First-principles data

r2SCAN on r2SCAN+rVV10 geometries gives a surface O atom (bonded to Si, and to Al of the adsorbate; 0.3 Å below the adsorbate-free surface's top heavy atom) beside the adsorbed product of the step O-H* + AlCl3 → O-AlCl2* + HCl on a-SiO2 with OH coverage of 4.1 nm⁻² (θ = 0.69 nm⁻²) (remark: one small patch, and a learned potential made the glass; the surface is metastable, as it has a lower form; the product may have lower forms) an O Bader charge (ground state) of -1.61 e and a QTAIM charge of O in the presence of the core hole, including the hole's charge of -0.88 e.